Computed values

Task: estimate the r2SCAN+rVV10 result for monoclinic PdIrSe4 [P2/m].
Answer: Pd 4d partial density of states at the Fermi level per eV per Pd atom 0.19, Ir 5d partial density of states at the Fermi level per eV per Ir atom 0.36 and Se 4p partial density of states at the Fermi level per eV per Se atom 0.26